First-principles data

compound; space group; method; result
TiRuRhPt; Pmmm; r2SCAN; "unsigned quadrupole coupling constant (QCC) of Ru 29.2 MHz; highest NQR transition frequency for Ru 7.90 MHz; principal component of the electric field gradient at the platinum site -6.25 ×10²¹ V/m²; Pt-site field-gradient asymmetry parameter 0.30"
Au1 Cl6 Pd1 Rb1; Cm, #8; r²SCAN+rVV10; "unsigned quadrupole coupling constant (QCC) of Au 64.0 MHz; highest NQR transition frequency for Au 34.5 MHz"
Tl2PbHg2Se4; C2/m; r²SCAN+rVV10; "unsigned quadrupole coupling constant (QCC) of Hg 205 MHz; highest NQR transition frequency for Hg 107 MHz"
Br8 Hg2 Ir1; C2/m, #12; r²SCAN+rVV10; "unsigned quadrupole coupling constant (QCC) of Ir 413 MHz; highest NQR transition frequency for Ir 207 MHz"
Cs4AuSe; I41/amd; r2SCAN; "unsigned quadrupole coupling constant (QCC) of Au 90.4 MHz; highest NQR transition frequency for Au 45.2 MHz"
In1 Ir2 Mg2 Sc5; P4/mbm, #127; r2SCAN; "unsigned quadrupole coupling constant (QCC) of Ir 404 MHz; highest NQR transition frequency for Ir 217 MHz"
Fe2 Ge1 La1 N1; Cmcm, #63; r2SCAN; unsigned quadrupole coupling constant (QCC) of N 0.146 MHz
CaIrZnSi2; I-4m2; r2SCAN; "unsigned quadrupole coupling constant (QCC) of Ir 239 MHz; highest NQR transition frequency for Ir 119 MHz"
Ag1 Ba1 Ca2; Cmcm, #63; r2SCAN; "unsigned quadrupole coupling constant (QCC) of Ca 1.11 MHz; highest NQR transition frequency for Ca 0.234 MHz; principal component of the electric field gradient at the silver site -4.91 ×10²¹ V/m²; Ag-site field-gradient asymmetry parameter 0.24"
La1 Nb1 Si1; I4/mmm, #139; r2SCAN; "unsigned quadrupole coupling constant (QCC) of Nb 37.3 MHz; highest NQR transition frequency for Nb 5.89 MHz"
Ir1 Rh6 V2; C2/m, #12; r2SCAN; "unsigned quadrupole coupling constant (QCC) of Ir 202 MHz; highest NQR transition frequency for Ir 101 MHz"
CaAuZnGe2; I-4m2; r2SCAN; "unsigned quadrupole coupling constant (QCC) of Au 126 MHz; highest NQR transition frequency for Au 63.0 MHz"
ordered Mg₀.₅Zn₀.₅Au; P4/mmm, #123; r2SCAN; "unsigned quadrupole coupling constant (QCC) of Au 69.3 MHz; highest NQR transition frequency for Au 38.5 MHz"
Au1 Ir4 La2 Sn3; P4̄m2, #115; r2SCAN; "unsigned quadrupole coupling constant (QCC) of Au 30.6 MHz; highest NQR transition frequency for Au 15.3 MHz"
Ag1 Au1 Y1; I4mm, #107; r2SCAN; "unsigned quadrupole coupling constant (QCC) of Au 178 MHz; highest NQR transition frequency for Au 89.1 MHz"
Au1 Cu1 Se3 Te1; P2₁/m, #11; r2SCAN; "unsigned quadrupole coupling constant (QCC) of Au 302 MHz; highest NQR transition frequency for Au 152 MHz"
Sc2Ir3Al; P63/mmc; r2SCAN; "unsigned quadrupole coupling constant (QCC) of Ir 629 MHz; highest NQR transition frequency for Ir 354 MHz"
Ir4 La3 Sn4; I4̄3m, #217; r2SCAN; "unsigned quadrupole coupling constant (QCC) of Ir 76.6 MHz; highest NQR transition frequency for Ir 38.3 MHz"
Cr2 Ir2 Ni5; P1̄, #2; r2SCAN; "unsigned quadrupole coupling constant (QCC) of Ir 139 MHz; highest NQR transition frequency for Ir 73.3 MHz"
Hf1 Ir4 Sc3; I4/mmm, #139; r2SCAN; "unsigned quadrupole coupling constant (QCC) of Ir 124 MHz; highest NQR transition frequency for Ir 62.4 MHz"
Au2 Ba1 Sb2 Sr1; P3̄m1, #164; r²SCAN+rVV10; "unsigned quadrupole coupling constant (QCC) of Sr 0.360 MHz; highest NQR transition frequency for Sr 0.060 MHz; principal component of the electric field gradient at the gold site 41.3 ×10²¹ V/m²; Au-site field-gradient asymmetry parameter 0.00; unsigned quadrupole coupling constant (QCC) of Au 547 MHz; highest NQR transition frequency for Au 273 MHz"
Ir1 Ni2 Zn4; I4/mmm, #139; r2SCAN; "unsigned quadrupole coupling constant (QCC) of Ir 218 MHz; highest NQR transition frequency for Ir 109 MHz; principal component of the electric field gradient at the zinc site 8.75 ×10²¹ V/m²"
Au1 Ba1 Sb2; Cmcm, #63; r²SCAN+rVV10; "unsigned quadrupole coupling constant (QCC) of Au 85.9 MHz; highest NQR transition frequency for Au 43.2 MHz"
B1 Ca1 Ir1 O5; P1̄, #2; r2SCAN; "unsigned quadrupole coupling constant (QCC) of B 0.439 MHz; highest NQR transition frequency for B 0.250 MHz"